Task: estimate the rVV10 result for C4H10Se (P1).
Answer: calculated energy band gap 3.31 eV

Q: What does HSE06 give for Sr3MnN3 (P63/m) (ferromagnetic)?
A: The calculated energy band gap is 0.00 eV.

Task: estimate the DD-PBE0 result for CdHgZn2S4 (I-42m).
Answer: calculated energy band gap 1.88 eV

Q: What does HSE06+D3 give for C6H6Se4 (P21) (P = 0.5 GPa)?
A: The calculated energy band gap is 1.64 eV.

Task: estimate the HSE06 result for Ba3Ti2O7 (Imm2) ((010)-plane biaxial strain: -2%).
Answer: calculated energy band gap 3.44 eV

Q: What does M08-SO give for InAsS (C2/m) (on the lattice of InSbS)?
A: The calculated energy band gap is 2.88 eV.

Q: What does HSE06 give for Pb3SnS2Se2 (Pmm2) (+1.5% strain along [100], no Poisson relaxation)?
A: The calculated energy band gap is 0.44 eV.

Q: What does DD-r²SCANH give for C2H12N12O4 (C2/c) (at 4 GPa)?
A: The calculated energy band gap is 4.56 eV.

Task: estimate the HSE06 result for Zr2TiPd2Si3 (Cmc21).
Answer: calculated energy band gap 0.00 eV

Q: What does HSE12s give for Cu2AuAl (P4/mmm)?
A: The calculated energy band gap is 0.00 eV.

Task: estimate the HSE06 result for Ba2MgCdAs4 (I-4m2).
Answer: calculated energy band gap 0.26 eV

Q: What does r2SCAN give for Pt3TeSe3S2 (Cm) ((010)-plane biaxial strain: -4.5%)?
A: The calculated energy band gap is 0.00 eV.

Task: estimate the r²SCAN+D3(BJ) result for MoSeTe (P63mc).
Answer: calculated energy band gap 0.79 eV

Q: What does HISS give for Mg3LuTi2N3O3 (C2/m)?
A: The calculated energy band gap is 0.00 eV.

Task: estimate the PBEsol result for trichromium dicarbide (Cmcm) ((001)-plane biaxial strain: +1%).
Answer: calculated energy band gap 0.00 eV
Measurements on unstrained Cr3C2 (Pnma) find a band gap of 0 eV (metallic, no gap).

Q: What does r2SCAN give for Cr2MoSe4Te2 (P3m1) (P = 1.5 GPa) (remark: not the ground state; doubtful)?
A: The calculated energy band gap is 0.00 eV.

Task: estimate the GW (G0W0 from r²SCAN) result for Te2Se (R3m) (+1.2% biaxial strain in the (0001) plane).
Answer: calculated energy band gap 0.59 eV

Task: estimate the HSE12s result for ZrVCu2Ga4 (P4mm) (-3% uniaxial strain parallel to [100]).
Answer: calculated energy band gap 0.00 eV

Q: What does HSEsol give for MnFe8Co3Pt4 (P4mm)?
A: The calculated energy band gap is 0.00 eV.

Task: estimate the HSE06 result for strontium pyrotantalate (Cmc21).
Answer: calculated energy band gap 4.40 eV
Experimentally, Sr2Ta2O7 (Cmcm) has a band gap of 4.6 eV (powder).

Task: estimate the HSE06@PBE result for SnGe2Si3N8 (Pm).
Answer: calculated energy band gap 3.96 eV

Q: What does HSE06 give for TiMoCN (R3m) (on the lattice of TiZrCN)?
A: The calculated energy band gap is 0.00 eV.

Q: What does mBJ give for SnGe3Te4 (Pmmm) (P = 2 GPa)?
A: The calculated energy band gap is 0.00 eV.

Q: What does HSE06 give for AgCuCdSiSe4 (I-4)?
A: The calculated energy band gap is 1.43 eV.